Simulation summary

## monoclinic P21/c ZrO2 with 3.12% cation-site Zn doping and 1.56% of O sites vacant for charge compensation, clamped to the polar phase's (001) plane at -2% biaxial strain, in its own lowest orientation, one quasi-random Zr31ZnO63 cell
r²SCAN results
remark: not checked against measurements
mean static dielectric constant at fixed strain: 19.0
static ε^S33 in the film frame, long axis along the normal and twofold axis in the plane: 16.3
mean electronic dielectric constant: 4.84
smallest principal component of the clamped static dielectric tensor: 16.0
intermediate principal static κ at fixed strain: 20.2
highest principal static k value at fixed strain: 20.9

## W (110), bare, Mo(CO)6 adsorbed on a full inhibitor layer of N,N-dimethylaniline (bound by PhNMe2 → C8H10N* + ½ H2; 2.0 per nm²), 1.48 nm² cell
r2SCAN+rVV10 results
shortest adsorbate–surface O–W distance (O of the adsorbate, W of the surface): 2.24 Å
precursor Mo height above the top non-hydrogen atom of the undisturbed layer: 1.9 Å
net Bader charge on the adsorbed molecule: -0.41 e

## a free-standing (010) film of 6 cation layers cut from polar orthorhombic (Pca21) HfO2, polar axis c, at -3% biaxial strain, bare
r2SCAN+rVV10 results
remark: not checked against measurements; the k-mesh can miss a band edge
ionisation potential averaged over the two faces: 7.75 eV
electron affinity averaged over both surfaces: 3.57 eV
theoretical Eg (counting any surface states): 4.18 eV

## wurtzite AlN with Zr on 6.25% of the cation sites and compensating vacancies on 2.08% of the cation sites, (0001) film at +1% biaxial strain, one quasi-random Al44Zr3N48 cell
PBEsol results
remark: the same calculation in r2SCAN+rVV10 missed its lab check
high-frequency dielectric constant perpendicular to the c axis: 4.86
ε∞ parallel to c: 5.11

## a free-standing (210) film of 26 cation layers cut from rock salt (Fm-3m) MgO, bare
r2SCAN+rVV10 results
remark: not checked against measurements
average bond length in cation layer 1 from the surface (averaged over both surfaces): 2.033 Å
average bond length in cation layer 2 from the surface (averaged over both surfaces): 2.044 Å
average bond length in cation layer 3 from the surface (averaged over both surfaces): 2.093 Å
average bond length in cation layer 4 from the surface (averaged over both surfaces): 2.089 Å
average bond length in cation layer 5 from the surface (averaged over both surfaces): 2.102 Å
average bond length in cation layer 6 from the surface (averaged over both surfaces): 2.087 Å

## reduced-density amorphous InGaZnO4 (ρ = 5.53 g cm⁻³), Zn atom (bonded to 4 O; 2.87 Å from the defect) at interstitial H (charge -1; as H on metal; nearest metals Ga at 1.6 Å, In at 2.5 Å, In at 2.5 Å, Zn at 2.6 Å and Ga at 2.6 Å)
r²SCAN results
remark: such values missed their lab check; a learned potential made the glass; usually not the lowest form at this charge; the sign means little, as η is near 1
zinc-67 quadrupolar coupling C_Q: -22.6 MHz
electric field gradient asymmetry parameter: 0.98

## wurtzite zinc oxide, fluorine substitutional on oxygen neighboring a zinc vacancy defect (F_O–Vac_Zn), charge 0, spin 1/2, about C1 symmetry, nucleus: Zn with 4 O at 1.94 to 2.00 Å, 2.0 Å from the atom with the most spin, the lower in isotropic coupling's size of 2 such
HSE06 results
⁶⁷Zn quadrupolar coupling constant CQ: 17.2 MHz
asymmetry parameter η: 0.47
N↑ − N↓ in the atom's Voronoi cell: 0.005 electrons
atomic s spin population ρs (PAW sphere): -0.005 electrons
p contribution to the site's PAW-sphere spin magnetisation: -0.006 electrons
d contribution to the site's PAW-sphere spin magnetisation: 0.016 electrons

## the aqueous cleavage of the Al-N bond of Al(OH)2(H2O)-NHAl(OH)2(H2O) (a cluster model of AlN) by HF with H3O⁺, 3 further explicit waters, etchant at 1 mol/L, its parts already together, a path on which the metal first binds the new group
ωB97M-V/SMD//B3LYP-D4 results
remark: this method missed its lab check; the metal has fewer neighbors than in many solids, so may react far more easily than its film; the metal may hold too few waters; ωB97M-V's barriers on metals are below measured ones; forms with a further bridge, which can be much lower, were left out
ΔG‡ at 25 °C (maximum rise in G from the reactants or any prior minimum): 77.0 kJ mol⁻¹
log10 of the reaction rate per bond in 1/s from the Eyring equation at 25 °C with the preassociated etchant complex at 1 M: -0.7

## 4H-silicon carbide (P6_3mc, #186), phosphorus substitutional on carbon neighboring a carbon vacancy defect (P_C–Vac_C), 4H polytype, charge +2, spin 1/2, on the quasi-cubic site of C and the quasi-cubic site of C, about C1 symmetry, nucleus: P with 4 Si at 2.16 to 2.21 Å, part of the defect, 3.56 Å from the atom with the most spin
HSE06 results
remark: the isotropic part lacks core polarization
³¹P isotropic hyperfine interaction a_iso: -2.07 MHz
b(³¹P) (A∥ = a + 2b): 4.06 MHz

## Si(110) with hydrogen termination, neutral Al atom on Si's site, 1.25 nm² cell
RPBE//r2SCAN+rVV10 results
remark: r2SCAN+rVV10 missed its lab check
segregation energy from the sixth atomic layer to the top atomic layer (negative if favourable): 0.25 eV
segregation energy from the sixth atomic layer to the second atomic layer (negative if favourable): 0.05 eV
segregation energy from the sixth atomic layer to the third atomic layer (negative if favourable): 0.02 eV
segregation energy from the sixth atomic layer to the fourth atomic layer (negative if favourable): 0.00 eV
segregation energy from the sixth atomic layer to the top atomic layer, with that site's H gone to the gas as ½ H2 (negative if favourable): -0.08 eV

## hydrogen-terminated silicon (111) with one Si-H bond per top-layer atom, etch step (*Si)GeF3 + HCl(g) → *SiH + GeClF3(g) (HCl breaking the last Ge-Si back bond), 1.15 nm² cell
r2SCAN+rVV10 results
remark: this method missed its lab check on barriers; a lower path may exist
E_act (adsorbed reactants → TS): 1.92 eV
ΔE‡ measured from the separated reactants: 1.66 eV
Ea,rev (from adsorbed products): 1.68 eV

## bare TiN(100), reaction Mo(NtBu)2(NMe2)2 → Mo(NtBu)2(NMe2)* + NMe2* (Mo(NtBu)2(NMe2)2 = bis(tert-butylimido)bis(dimethylamido)molybdenum) at a full inhibitor layer of butanal (bound by butanal → C4H7O* + ½ H2; 5.6 per nm²), less one molecule per cell,, 1.78 nm² cell, gas at 10 Pa
transition-state theory on r2SCAN+rVV10 results
remark: not checked against measurements; an unconfirmed saddle; with estimated vibrations
log10 of the prefactor of the reaction from the adsorbed state in s⁻¹ at 250 °C: 8.6
log10 of the rate constant from the adsorbed state in s⁻¹ at 250 °C: -11.5

## second transition state in the aqueous oxidation of the Ge-H bond of GeH(SiH3)(OH)-H (a cluster model of SiGe) by HO2⁻, 3 further explicit waters, etchant at 1 mol/L, multistep oxidation; at this point: H-O forms, Ge-H breaks and O-O breaks
B3LYP-D4/C-PCM results
Ge–H(leaving group) distance: 1.651 Å
abs(ν_imag): 860 cm⁻¹

## amorphous SiBCN with 8% H (modelled as Si28B24N54C8H10), one HF molecule
transition-state theory on rev-vdW-DF2 on r2SCAN+rVV10 geometries results
remark: not checked against measurements; the glass is a bond-switching model; for the intact gas, which may also react with the glass; may be too low, as a cell with no path isn't counted; uncertain by an order of magnitude or more; a real film may be far more permeable; in some cells the gas reacts beyond the saddle
log₁₀[P/(mol m⁻¹ s⁻¹ Pa⁻¹)] for the dilute gas at 200 °C, 3-cell median: -14.3
log₁₀[P/(mol m⁻¹ s⁻¹ Pa⁻¹)] for the dilute gas at 400 °C, 3-cell median: -14.4

## gallium arsenide (F-43m, #216), periodically ordered alloy containing 1 Ge_Ga per 8 Ga lattice sites, neutral Ga7GeAs8 cell of symmetry F-43m, in tension along [111], other stresses relaxed
r²SCAN results
volume strain εV in tension at ε = 1%: 0.4 %
volume strain εV in tension at ε = 2.5%: 1.2 %
volume strain εV in tension at ε = 5%: 2.6 %
volume strain εV in tension at ε = 7.5%: 4.3 %
volume strain εV in tension at ε = 10%: 6.0 %
volume strain εV in tension at ε = 12.5%: 8.0 %

## Cr(CO)6 adsorbed on Ru(0001)-(2×2)-O with 0.25 ML O in hcp hollows, coverage 0.99 per nm², intact
r2SCAN+rVV10 results
remark: at best metastable, as a reacted form is lower in r2SCAN+rVV10
shortest Cr_ads–Ru_surf bond distance: 2.73 Å
shortest C_ads–Ru_surf bond distance: 2.19 Å
shortest O_ads–Ru_surf bond distance: 2.12 Å
largest change in C-O bond length on adsorption: 0.099 Å
largest change in Cr-C bond length on adsorption: 0.080 Å